First-principles data

crystal; space group; system; method; remark; result
surface decomposition of Rh(CO)* to Rh* + CO* over Rh(111); -; -; RPBE//rev-vdW-DF2; this method puts whole depositions too far uphill; reaction energy for separately adsorbed reactants and products 0.25 eV
an isolated pair of neutral Ge and Mo atoms; -; lowest electronic state found; scalar-relativistic r2SCAN; -; "highest occupied molecular orbital (HOMO) energy at r = 1.3 Å -3.59 eV; highest occupied molecular orbital (HOMO) energy at r = 1.4 Å -3.89 eV; highest occupied molecular orbital (HOMO) energy at r = 1.5 Å -4.13 eV; highest occupied molecular orbital (HOMO) energy at r = 1.6 Å -4.34 eV; highest occupied molecular orbital (HOMO) energy at r = 1.8 Å -4.65 eV; highest occupied molecular orbital (HOMO) energy at r = 2 Å -4.86 eV"
Ca–Lu pair (neutral atoms, isolated); -; lowest-energy state found, with respect to the isolated atoms; scalar-relativistic CCSD(T); "not checked against measurements; less sure, as one determinant describes the pair poorly"; "interaction energy at a separation of 2.2 Å 2.716 eV; interaction energy at a separation of 2.4 Å 1.564 eV"
a-TiO2; -; reaction Ti-O + H2 → Ti-H + H-O of one molecule with one Ti-O bond, at the saddle point for one 1.87 Å bond chosen for a low-lying saddle, Ti under attack bound to 5 O, departing O bound to 3 Ti at 101° and 124° from the bond; r2SCAN+rVV10; "a learned potential made the glass; other bonds change too; reducing the cations instead may be far more favourable; the attacked bond doesn't fully break"; "QTAIM charge of the attacked Ti center 2.26 e; net atomic charge of the leaving O from Bader analysis -1.20 e; Bader effective charge of the attacking H atom from the molecule -0.42 e; Bader effective charge of the H atom that undergoes transfer 0.44 e"
amorphous In-Ga-Zn oxide (In:Ga:Zn = 2:2:1); -; O atom (bonded to 3 In at 2.07 to 2.11 Å), defect-free, quenched sample 8; HSE06 on r2SCAN geometries; "such values missed their lab check; a learned potential made the glass"; nuclear quadrupole coupling constant C_Q of ¹⁷O 3.63 MHz
N dopant at the O site of amorphous In-Ga-O with cation ratio In:Ga = 1:1; -; at an O site originally bonded to Ga at 1.82 Å, In at 2.03 Å, Ga at 2.11 Å, Fermi level at the conduction band minimum, against ½N2 and ½O2; HSE; "a learned potential made the glass; not checked against measurements, and a related check on crystals missed; one site in one model"; defect formation energy, q = +1 5.11 eV
gaseous Y(tfac)3; -; tfac: trifluoroacetylacetonato; PBE0-D3(BJ); -; "distance from the central Y to the ligand O atom 2.247 Å; q_IAO of the central Y 1.47 e; QTAIM charge on the central Y 2.35 e"
RhSi(102) surface; Pnma; outer planes as cut: Rh/Rh/Si/Rh at depths of 0.0/0.5/1.1/1.4 Å, axes: 5.6 × 3.1 × 6.4 Å; RPBE//rev-vdW-DF2; not checked against measurements; E_surf (at mid-range chemical potentials) 1.9 J/m²
reaction Ru(C6H6)(chd)* + O* → Ru(C6H6)* + cyclo[CH(O)CH2CH2CHCHCH]* on Ru(0001); -; chd: 1,3-cyclohexadiene; r2SCAN+rVV10//rev-vdW-DF2; this method puts whole depositions too far uphill; reaction energy for separately adsorbed reactants and products -1.48 eV
gaseous MnBr(CO)5⁻; -; anion of: bromopentacarbonylmanganese; ωB97M-V//ωB97X-D3(BJ); -; ground-state multiplicity 2
amorphous SiO2 film with TaN(001) top and bottom electrodes and 4.0 × 10¹⁴ cm⁻² of extra oxygen; -; "Si atom (bonded to 4 O at 1.59 to 1.67 Å; 5.4 Å into the amorphous SiO2 from the electrode's outer plane) in a stack"; r2SCAN ΔSCF; "atoms' shifts narrowly missed their lab check; one small model of the interface; the shift's zero is unsure by a few tenths of an eV; the frozen core made Si's shifts 12% too large in test molecules"; E_B − ⟨E_B⟩ for Si 2p (average taken in amorphous SiO2, 3–5.5 Å from the metal) -0.20 eV
the 180° domain wall on (010) in polar orthorhombic (Pca21) HfO2; -; with the tetragonal pattern reversed and the polar layers in register, which is locally Pbca, at -3% biaxial strain across the polar axis; r²SCAN; not checked against measurements; polarisation change across the domain wall, with oxygen crossing the cation plane 133.9 μC/cm²
gaseous RhMe(CO); -; name: carbonyl(methyl)rhodium; ωB97M-V//ωB97X-D3(BJ); -; ground-state multiplicity 1
bare Co(0001); -; H2 adsorbed, 0.84 nm² cell, gas at 10 Pa; transition-state theory on optB88-vdW//r2SCAN+rVV10; not checked against measurements; common logarithm of the fraction of sites occupied by the intact molecule at equilibrium at 250 °C, disregarding reactions -7.5
gas-phase reaction e + MoCl4I → MoCl3I + Cl⁺ + 2e; -; -; PBE0-D3(BJ)//ωB97X-D3(BJ); not checked against measurements; thermodynamic energy threshold E_thr at 0 K 14.89 eV
dissociative electron attachment to gas-phase MoBr2(CO)2 yielding MoBr(CO)2⁻ + Br; -; -; PBE0-D3(BJ)//ωB97X-D3(BJ); not checked against measurements; thermodynamic energy threshold E_thr at 0 K 0.98 eV